Crystal & Space group & System & Theory & Result \\
\hline
Cu16 Ge1 S8 Se16 Si7 & Pm & - & r²SCANh & magnetization M 0.00 μ_B/atom \\
Bi1 Lu1 S3 & Pnma & - & DFT-HSE06 & calculated bandgap 2.44 eV \\
Nb1 O6 Ti2 & P4_2/mnm & - & PBE0 & magnetization M 0.00 μ_B/atom \\
O48 Ru1 Si16 W7 & C2 & - & DFT-HSE06 & formation energy -2.42 eV per atom \\
Ir2 Mg1 Y2 & Immm & - & DFT-r2SCAN & bulk modulus 107 GPa \\
Co2 Ge2 Nd1 & I4/mmm & - & DFT-r2SCAN & theoretical density 8.12 g/cc; ΔE vs. competing phases -36 meV/atom; D(EF) 0.55 per eV per atom \\
N1 Ti1 & - & (100) facet & DFT-r2SCAN & surface energy γ 1.52 J m⁻² \\
FeSi-type RuSi & - & - & DFT-HSE06 & magnetization M 0.00 μ_B/atom \\